Calculated properties

ωB97M-V//ωB97X-D3(BJ) predicts that the reactant complex of the gas-phase abstraction Ir(Me-amd)(CO)2 + Cl → Ir(CH3NC(CH3)NCH2)(CO)2 + HCl (doublet; Me-amd: N,N'-dimethylacetamidinate) (remark: not checked against measurements) has a 298 K enthalpy referenced to the isolated reactants of -187.8 kJ mol⁻¹. PBE0-D3(BJ)//ωB97X-D3(BJ) gives the product complex (PC) for the abstraction Zn(C2H5)2(g) + NH2(g) → Zn(C2H4)(C2H5)(g) + NH3(g) (doublet spin state) (remark: not checked against measurements) a 298 K enthalpy referenced to the isolated reactants of -102.2 kJ mol⁻¹.